{"formula": "α-cristobalite SiO2(101) surface with 4.9 F atoms per nm²", "case": "C atom (bonded to 3 H and N; one of 2 alike) of intact adsorbed HNMe2, coverage 0.61 per nm²", "xc": "PBEsol ΔSCF on r2SCAN+rVV10 geometries", "remark": "its lab check passed, but had no case like this", "BE(C 1s) relative to E_vac of the surface prior to adsorption (single-line experimental calibration) [eV]": 292.28}
{"formula": "clean (110) surface of tungsten", "case": "C atom (in C8H22MoN4; bonded to 2 H and N, and to W of the surface) of reacted Mo(NMe2)4 (split into C8H22MoN4 (on W) and 2 × H (on W)), coverage 0.88 per nm²", "xc": "r2SCAN ΔSCF on r2SCAN+rVV10 geometries", "remark": "its lab check passed, but had no case like this; other products may be lower", "BE(C 1s) relative to the Fermi edge with single-line experimental calibration [eV]": 283.71}
{"formula": "gaseous di-sec-butylamine (HNsBu2)", "case": "C atom (bonded to 3 H and C; the 2nd highest in binding energy of 3 such), isolated molecule", "xc": "r2SCAN ΔSCF on r2SCAN+rVV10 geometries", "C 1s core ionization energy (vacuum-level reference, calibrated using one measured peak) [eV]": 290.11, "shift in C 1s core ionisation energy relative to carbon attached to 4 H in CH4 gas [eV]": -0.73, "ΔBE_initial(C 1s) vs. C bonded to 4 H in CH4(g) [eV]": -0.08, "final-state term of ΔBE(C 1s) vs. gas-phase CH4 (reference C bonded to 4 H) [eV]": -0.65}
{"formula": "β-Si3N4 (0001) facet functionalized with NH2 at 6.0/nm² and NH at 6.0/nm²", "case": "C atom (in C5H5Mg; bonded to H, 2 C and Mg; one of 2 alike) of the adsorbed product of the step N-H* + MgCp2 → N-Mg(C5H5)* + CpH, coverage 0.67 per nm²", "xc": "HSE06 ΔSCF on r2SCAN+rVV10 geometries", "remark": "its lab check passed, but had no case like this; the product may have lower forms", "BE(C 1s) relative to E_vac of the surface prior to adsorption (single-line experimental calibration) [eV]": 287.77}
{"formula": "bare RuAl(110)", "case": "C atom (bonded to 2 H, and to 2 Ru and Al of the surface) of intact adsorbed CH2, coverage 1.00 per nm²", "xc": "RPBE ΔSCF on r2SCAN+rVV10 geometries", "remark": "its lab check passed, but had no case like this", "BE(C 1s) relative to the Fermi edge with single-line experimental calibration [eV]": 283.19}
{"formula": "monoclinic HfO2(-111) hydroxylated to 2.3 bridged and 2.3 terminal OH groups/nm²", "case": "C atom (bonded to 3 H and N; one of 2 alike) of intact adsorbed SiMe3(NMe2), coverage 0.76 per nm²", "xc": "HSE06 ΔSCF on r2SCAN+rVV10 geometries", "remark": "its lab check passed, but had no case like this", "BE(C 1s) relative to E_vac of the surface prior to adsorption (single-line experimental calibration) [eV]": 290.52}
{"formula": "pristine C54 TiSi2(001)", "case": "C atom (bonded to 2 H, C and Al; one of 2 alike) of intact adsorbed AlEt3, coverage 0.64 per nm²", "xc": "PBEsol ΔSCF on r2SCAN+rVV10 geometries", "remark": "its lab check passed, but had no case like this; the thin slab distorts; the surface is metastable, as it has a lower form", "BE(C 1s) relative to the Fermi edge with single-line experimental calibration [eV]": 283.78}
{"formula": "bare Mo(110)", "case": "C atom (bonded to 3 H and C; one of 2 alike) of intact adsorbed 3-hexyne, coverage 0.89 per nm²", "xc": "r2SCAN ΔSCF on r2SCAN+rVV10 geometries", "remark": "its lab check passed, but had no case like this", "BE(C 1s) relative to the Fermi edge with single-line experimental calibration [eV]": 284.86}
{"formula": "a-InGaZnO4 functionalized with OH at 6.9 groups/nm²", "case": "C atom (bonded to 2 H, C and In; one of 3 alike) of intact adsorbed InEt3, coverage 0.86 per nm²", "xc": "PBEsol ΔSCF on r2SCAN+rVV10 geometries", "remark": "its lab check passed, but had no case like this; one small patch, and a learned potential made the glass; the surface is metastable, as it has a lower form", "BE(C 1s) relative to E_vac of the surface prior to adsorption (single-line experimental calibration) [eV]": 288.18}
{"formula": "bare cubic TaN(100), distorted", "case": "C atom (in CH3In; bonded to 3 H and In) of reacted InMe3 (split into CH3In (on Ta) and 2 × CH3 (on Ta)), coverage 0.65 per nm²", "xc": "PBEsol ΔSCF on r2SCAN+rVV10 geometries", "remark": "its lab check passed, but had no case like this; the thin slab distorts; the surface is metastable, as it has a lower form; the slab is probably too thin, so it may be 0.4 eV off; other products may be lower; the hole is probably overscreened in this small cell; a charge-transfer final state, so the main line may lie higher", "BE(C 1s) relative to the Fermi edge with single-line experimental calibration [eV]": 284.50}
{"formula": "clean a-Al2O3 slab", "case": "C atom (in CH3; bonded to 3 H, and to Al of the surface) of reacted AlMe3 (split into C2H6Al (on Al and O) and CH3 (on Al)), coverage 0.90 per nm²", "xc": "r2SCAN ΔSCF on r2SCAN+rVV10 geometries", "remark": "its lab check passed, but had no case like this; one small patch, and a learned potential made the glass; other products may be lower", "BE(C 1s) relative to E_vac of the surface prior to adsorption (single-line experimental calibration) [eV]": 288.78}
{"formula": "(2×2)-O_fcc/Ir(111) at θ_O = 0.25", "case": "C atom (bonded to 2 H and 2 C; 2.5 Å above the adsorbate-free surface's top heavy atom) of intact adsorbed Ru(EtCp)2, coverage 0.98 per nm²", "xc": "PBEsol ΔSCF on r2SCAN+rVV10 geometries", "remark": "its lab check passed, but had no case like this; partly dissociated, with a bond stretched by over 18%; the hole is probably overscreened in this small cell", "BE(C 1s) relative to the Fermi edge with single-line experimental calibration [eV]": 284.73}
{"formula": "bare Ge(100) p(2×2) surface with tilted dimers", "case": "C atom (in C2H5Zn; bonded to 2 H, C and Zn) of reacted ZnEt2 (split into C2H5Zn (on Ge) and C2H5 (on Ge)), coverage 0.78 per nm²", "xc": "PBEsol ΔSCF on r2SCAN+rVV10 geometries", "remark": "its lab check passed, but had no case like this; other products may be lower", "BE(C 1s) relative to E_vac of the surface prior to adsorption (single-line experimental calibration) [eV]": 288.42}
{"formula": "hydroxylated wz-ZnO(0001) (5.6 μ-OH nm⁻²)", "case": "C atom (in C2H5O; bonded to 2 H, O and C) of reacted EtOH (split into C2H5O (on Zn) and H (on O)), coverage 0.92 per nm²", "xc": "PBEsol ΔSCF on r2SCAN+rVV10 geometries", "remark": "the slab has an unscreened polarization field; the slab's own field lowers the top's lines by roughly 0.2 eV against the substrate's; other products may be lower", "BE(C 1s) relative to E_vac of the surface prior to adsorption (single-line experimental calibration) [eV]": 289.44}
{"formula": "bare Rh(111)", "case": "C atom (bonded to 3 F, and to Rh of the surface) of intact adsorbed CF3, coverage 1.01 per nm²", "xc": "PBEsol ΔSCF on r2SCAN+rVV10 geometries", "remark": "its lab check passed, but had no case like this", "BE(C 1s) relative to the Fermi edge with single-line experimental calibration [eV]": 289.17}
{"formula": "O-precovered Ru(0001) (0.25 ML, hcp sites, 2×2)", "case": "C atom (bonded to 3 H and Si; C-Si 1.90 Å) of intact adsorbed SiMe4, coverage 0.99 per nm²", "xc": "r2SCAN ΔSCF on r2SCAN+rVV10 geometries", "remark": "its lab check passed, but had no case like this", "BE(C 1s) relative to the Fermi edge with single-line experimental calibration [eV]": 283.46}
{"formula": "clean (110) surface of NiAl", "case": "C atom (bonded to O and Co, and to Ni of the surface) of intact adsorbed Co(CO)3(NO), coverage 1.08 per nm²", "xc": "PBEsol ΔSCF on r2SCAN+rVV10 geometries", "remark": "its lab check passed, but had no case like this", "BE(C 1s) relative to the Fermi edge with single-line experimental calibration [eV]": 285.87}
{"formula": "clean (0001) surface of cobalt", "case": "C atom (in CH3Al; bonded to 3 H and Al) of reacted AlMe2Cl (split into CH3Al (on Co), CH3 (on Co) and Cl (on Co)), coverage 1.19 per nm²", "xc": "PBEsol ΔSCF on r2SCAN+rVV10 geometries", "remark": "its lab check passed, but had no case like this; other products may be lower; the hole is probably overscreened in this small cell", "BE(C 1s) relative to the Fermi edge with single-line experimental calibration [eV]": 283.70}
{"formula": "clean (111) surface of copper", "case": "C atom (in C2H6ClSi; bonded to 3 H and Si; one of 2 alike) of reacted SiMe2Cl2 (split into C2H6ClSi (on Cu) and Cl (on Cu)), coverage 1.14 per nm²", "xc": "r2SCAN ΔSCF on r2SCAN+rVV10 geometries", "remark": "its lab check passed, but had no case like this; other products may be lower", "BE(C 1s) relative to the Fermi edge with single-line experimental calibration [eV]": 283.68}
{"formula": "Si(100)-(2×1), with one OH and one H on each dimer, and every OH on the same side of the row", "case": "C atom (in C12H33HfN4; bonded to 3 H and C; C-C 1.53 Å; one of 3 alike) of reacted Hf(NEtMe)4 (turned into C12H33HfN4 (with H from the slab, on O)), coverage 0.42 per nm²", "xc": "PBEsol ΔSCF on r2SCAN+rVV10 geometries", "remark": "its lab check passed, but had no case like this; other products may be lower", "BE(C 1s) relative to E_vac of the surface prior to adsorption (single-line experimental calibration) [eV]": 289.62}
{"formula": "(100)-oriented Si0.5Ge0.5 in the 2×1 dimer reconstruction with one chemisorbed H at every dimer atom", "case": "C atom (in C2H2F3O2; bonded to H, 2 O and C) of reacted CF3COOH (turned into C2H2F3O2 (with H from the slab, on Si)), coverage 0.82 per nm²", "xc": "r2SCAN ΔSCF on r2SCAN+rVV10 geometries", "remark": "one random arrangement of the alloy; other products may be lower", "BE(C 1s) relative to E_vac of the surface prior to adsorption (single-line experimental calibration) [eV]": 293.22}
{"formula": "gaseous tetraethoxozirconium (Zr(OEt)4)", "case": "C atom (bonded to 3 H and C; one of 4 alike), isolated molecule", "xc": "HSE06 ΔSCF on r2SCAN+rVV10 geometries", "remark": "its lab check passed, but lacked some of these elements", "C 1s core ionization energy (vacuum-level reference, calibrated using one measured peak) [eV]": 290.34, "shift in C 1s core ionisation energy relative to carbon attached to 4 H in CH4 gas [eV]": -0.50}
{"formula": "gaseous tetrakis(diethylamido)hafnium (Hf(NEt2)4)", "case": "C atom (bonded to 2 H, N and C; one of 8 alike), isolated molecule", "xc": "HSE06 ΔSCF on r2SCAN+rVV10 geometries", "remark": "its lab check passed, but lacked some of these elements", "C 1s core ionization energy (vacuum-level reference, calibrated using one measured peak) [eV]": 290.65, "shift in C 1s core ionisation energy relative to carbon attached to 4 H in CH4 gas [eV]": -0.19}
{"formula": "clean (10-10) surface of AlN", "case": "C atom (in CH3; bonded to 3 H, and to Al of the surface; one of 2 alike) of reacted GaMe3 (split into CH3Ga (on Al and N) and 2 × CH3 (on Al)), coverage 1.08 per nm²", "xc": "r2SCAN ΔSCF on r2SCAN+rVV10 geometries", "remark": "its lab check passed, but had no case like this; other products may be lower", "BE(C 1s) relative to E_vac of the surface prior to adsorption (single-line experimental calibration) [eV]": 287.79}